First-principles data

| Crystal | Symmetry | System | Functional | Result |
|---|---|---|---|---|
| β-PbF2(111) | - | top Pb atom (originally bonded to 7 F) carrying 2 OCH3 (the surface has 2 F fewer), 1.35 nm² cell | r²SCAN+rVV10 | Bader charge of the Pb atom 1.48 e; total Bader charge of the ligands -1.43 e; outward displacement of the Pb atom 0.17 Å; length of the Pb atom's shortest bond to the surface 2.24 Å; number of the Pb atom's remaining bonds to the surface 3 |
| B-Nb2O5 | C2/c | Pb on Nb's site | DFT-r2SCAN | Bader charge of the Pb atom (defect charge +1) 2.26 e; Bader charge of the Pb atom (defect charge -1) 2.29 e; Bader charge of the Pb atom (defect charge -3) 1.50 e |